First-principles data

When Ba2ZrTiO6 [Fm-3m] is calculated with WC, the theoretical smallest direct gap is 2.292 eV. When a two-dimensional crystal of lanthanum chloride (LaCl3) is calculated with DFT-PBEsol, the theoretical smallest direct gap is 4.824 eV.